DFT results

compound & symmetry & case & method & remark & result \\
\hline
Pd$_{6}$SnTe$_{2}$ & I4mm & - & DFT-r2SCAN & - & density of electronic states g(E) within roughly 0.2 eV on either side of the Fermi level 0.401 states/eV per atom \\
SrMnRhGe$_{2}$ & - & slab cut parallel to the (100) plane, ~8 Å thick, outermost Mn replaced by Cu & DFT-PBEsol & - & density of electronic states g(E) within roughly 0.2 eV on either side of the Fermi level 0.593 states/eV per atom; spin polarization around the Fermi energy -7.55 %; largest atomic spin magnetic moment 2.724 μ_B \\
AuGa2 & - & (111) film, about 10 Å thick & DFT (LDA) & - & density of electronic states g(E) within roughly 0.2 eV on either side of the Fermi level 0.421 states/eV per atom \\
NbAu$_{2}$ & P6/mmm & - & HISS & - & density of electronic states g(E) within roughly 0.2 eV on either side of the Fermi level 0.215 states/eV per atom; Fermi-surface average of v$_{F}$ 8.224 10⁵ m/s \\
MoPt$_{2}$Ag (110) & P4/mmm & d$_{slab}$ = 5.9 Å & r2SCAN+SOC & - & density of electronic states g(E) within roughly 0.2 eV on either side of the Fermi level 0.594 states/eV per atom \\
Ba$_{2}$IrO$_{3}$ (010) & Immm & d$_{slab}$ = 4.0 Å & SG4 & - & density of electronic states g(E) within roughly 0.2 eV on either side of the Fermi level 0.504 states/eV per atom \\
Y5RuCu4 & P4/mmm & - & r2SCAN+SOC & - & density of electronic states g(E) within roughly 0.2 eV on either side of the Fermi level 0.603 states/eV per atom \\
NiSn & - & slab cut parallel to the (11$\bar{2}$0) plane, roughly 14 angstroms thick & DFT-HSE06 & - & density of electronic states g(E) within roughly 0.2 eV on either side of the Fermi level 0.408 states/eV per atom \\
Fe$_{2}$Co$_{2}$Al$_{7}$ (010) & C2/m & d$_{slab}$ = 3.7 Å & DFT-HSE06 & - & density of electronic states g(E) within roughly 0.2 eV on either side of the Fermi level 0.318 states/eV per atom; spin polarization around the Fermi energy 10.22 %; largest atomic spin magnetic moment 2.665 μ_B \\
Ba$_{2}$Sr$_{4}$Bi$_{3}$O$_{2}$ (101) & I4/mmm & d$_{slab}$ = 9.9 Å & TM & - & density of electronic states g(E) within roughly 0.2 eV on either side of the Fermi level 0.703 states/eV per atom \\
LaPd$_{4}$In$_{2}$ (101) & I4/mmm & d$_{slab}$ = 4.4 Å & DFT-r2SCAN & - & density of electronic states g(E) within roughly 0.2 eV on either side of the Fermi level 0.592 states/eV per atom \\
In$_{3}$Se & R$\bar{3}$m & - & DFT (LDA) & - & density of electronic states g(E) within roughly 0.2 eV on either side of the Fermi level 0.394 states/eV per atom; Fermi-surface average of v$_{F}$ 9.020 10⁵ m/s \\
Fe$_{2}$PdNi (100) & I4/mmm & d$_{slab}$ = 7.2 Å & HSEsol & doubtful: the cells may be in different spin or electronic states, so their differences needn't come from the stated change & density of electronic states g(E) within roughly 0.2 eV on either side of the Fermi level 0.333 states/eV per atom; spin polarization around the Fermi energy -39.28 % \\
MgPt$_{8}$ (110) & I4/mmm & d$_{slab}$ = 11.7 Å & DFT-r2SCAN & - & density of electronic states g(E) within roughly 0.2 eV on either side of the Fermi level 1.022 states/eV per atom \\
Ti2Nb3N5 & I4/mmm & (110) surface, 8.6 Å film & HSEsol & - & density of electronic states g(E) within roughly 0.2 eV on either side of the Fermi level 0.292 states/eV per atom \\
Pt$_{3}$Ni & I4/mmm & - & DFT-HSE06 & doubtful: the cells may be in different spin or electronic states, so their differences needn't come from the stated change & density of electronic states g(E) within roughly 0.2 eV on either side of the Fermi level 0.509 states/eV per atom; spin polarization around the Fermi energy -35.79 %; largest atomic spin magnetic moment 1.045 μ_B \\